Simulation summary

We ran LDA on Ag2AuMg3Pd6 [C2/m] and found that its calculated band gap is 0.00 eV.